Computed values

formula  space group  case  theory  remark  result
Mn3Co3GaGe  P4mm  uniaxially strained by +2% along [001], zero transverse strain  DFT-PBEsol  -  average nearest-neighbour interatomic distance 2.450 Å; minimum distance from Co to its nearest neighbors 2.428 Å; longest Co bond length in the first coordination shell 2.697 Å
AgCl (silver chloride)  P6_3mc  -  AM05  doubtful: it includes the strain energy of another functional's geometry  E − E_rocksalt -28.66 meV atom⁻¹
Cs3MnF7  P4/mbm  -  PBE+U  -  enthalpy of formation -2.92 eV per atom
L12 AuCu3  -  -  DFT (LDA)  without LO-TO splitting  maximum zone-center phonon frequency (no LO-TO splitting) 249 cm-1
Th2N2S  I4/mmm  -  DFT-PBEsol  doubtful  orientationally averaged effective hole mass (harmonic average) 0.858 mₑ
Al2GaN3  P3m1  -  MACE-MPA-0 (machine-learned potential)  -  mean atomic volume 11.0 Å³/atom
BaAlGeH  P3m1  uniaxially strained by -0.75% along [0001]  PBE0@PBE  -  computed Eg (direct) 2.177 eV
Fe2Co7Ni  P3m1  under biaxial strain of +4.5% in the (0001) plane  SevenNet-l3i5 (machine-learned potential)  -  elastic strain energy 45.41 meV atom⁻¹; average in-plane stress (σxx + σyy)/2 (tensile > 0) 11.26 GPa